[r²SCAN+rVV10] InSnSb9 (R3m, No. 160): rigidity modulus = 25 GPa, E = 62 GPa
[HSE06+D3] GaSiS (R-3m), temperature: 300: HSE06 lattice thermal conductivity κ_lat in the c direction at 300 K from the phonon Boltzmann equation = 3.86 W/m-K
[r²SCAN+rVV10] CaCl2-type CaBr2 (Pnnm): calculated band gap = 5.10 eV
[spin-polarised G₀W₀@r²SCAN] CoRh2O4 (Fd-3m), start: r²SCAN: energy of the lowest unoccupied d state above the CBM (G0W0 from r2SCAN) = 0.00 eV
[r²SCAN+U+rVV10] K5MnZrNbO5F6 (P-421m): density ρ = 3.60 g/cm^3, energy above the convex hull of competing phases = 28 meV per atom
[full matrix elements in PBEsol, on HSE06's bands] CuAlTe2 (Pmc21, No. 26), carriers: electrons: μ_n computed using full matrix elements = 530 cm² V⁻¹ s⁻¹
[r²SCAN+rVV10] Cs4Te3SeS2 (P1, No. 1), (100)-oriented surface: E_surf = 0.25 J/m2
[r²SCAN] BiGeTe4 (P-3m1, No. 164): density ρ = 6.68 g/cm^3, energy above the convex hull of competing phases = 80 meV per atom, cohesive energy E_c = 2.62 eV/atom
[r²SCAN+rVV10] Ba6CoIn2Ta3O18 (R-3m, No. 166): density ρ = 7.57 g/cm^3, energy above the convex hull of competing phases = 24 meV per atom, cohesive energy E_c = 6.31 eV/atom
[r²SCAN, Reuss's bound at 300 K] PdTl (P63/mmc, No. 194): bulk modulus (Reuss bound) at 300 K calculated with r²SCAN = 78.2 GPa
[r²SCAN+U] FeScAl(PO4)3 (R3c): cell volume per atom = 11.8 Å^3/atom
[r²SCAN with the coupling to phonons] V2Zn (Fmmm, No. 69), spin-orbit: if heavy: electronic heat capacity coefficient calculated with r2SCAN, after any correction for spin-orbit interaction = 7.04 mJ/(mol K²)